Computed values

According to DFT-r2SCAN, AlGe2 in #51 has a volume of 21 Å³ per atom. At the r2SCAN+rVV10 level, the As2BeGe(112) surface in #122 (remark: may be polar) shows a surface energy of 1.2 J/m². According to DFT-HSE06, ordered K0.5Na0.5NiO2 in #12 has a volume of 11 Å³ per atom. At the r2SCAN+U level, CuTi2O5 in C2/c shows a free path beyond which half of the heat is carried at 300 K by the Boltzmann equation in r2SCAN+U of 17.8 nm, a share of the heat-carrying phonons' scattering that is by four-phonon collisions at 300 K by the Boltzmann equation in r2SCAN+U of 7.6 % and a share of the lattice thermal conductivity in r2SCAN+U at 300 K that is left in grains of 50 nm of 72 %.